Simulation summary

| Crystal | Symmetry | System | Theory | Remark | Result |
|---|---|---|---|---|---|
| NaMoSO(11-20) | #160 | film 6.1 angstroms in thickness | DFT-PBEsol | doubtful: the cells may differ in a second way, such as a distortion that only some of them made, so their differences needn't come from the stated change | density of states within about 0.2 eV of the Fermi level 0.222 states/eV per atom |
| Mo<sub>2</sub>Pt<sub>3</sub>Pd(1 1 0) | #25 | film 9.0 angstroms in thickness | DFT-PBEsol | - | mean distance to the nearest neighbour 2.628 Å; distance between the film's outermost nuclei 6.849 Å; shortest distance between two atoms 2.501 Å |
| Ti<sub>3</sub>F<sub>6</sub>Br<sub>5</sub>Cl | #5 | - | r²SCAN+D3(BJ)-ATM | - | hole mass (harmonic mean over directions) 1.212 m_e |
| HfTiO<sub>4</sub> | #7 | point defect V<sub>O</sub>[0] (site 1 of 4), supercell size: 24 atoms | DFT-PBE | - | mean outward shift of the defect site's first shell of neighbours 0.011 Å; largest shift of a host atom 0.096 Å |
| SnSiO<sub>4</sub> | #20 | - | DFT-PBE | without LO-TO splitting | highest zone-center phonon frequency 1024 cm⁻¹ |
| CdSe(11-20) | #194 | film 4.1 angstroms in thickness | DFT-PBE | - | surface energy 0.1 J/m² |
| InScO<sub>3</sub> | #194 | point defect In<sub>Sc</sub>[0], supercell size: 30 atoms | DFT-PBE | - | mean outward shift of the defect site's first shell of neighbours 0.047 Å; largest shift of a host atom 0.061 Å |
| MgCdS<sub>2</sub>O<sub>8</sub> | #38 | - | DFT-r2SCAN | doubtful: the cell and its end members may not have kept one structure | energy of mixing from MgSO4 and CdSO4 in the Cmcm structure 29.78 meV/atom |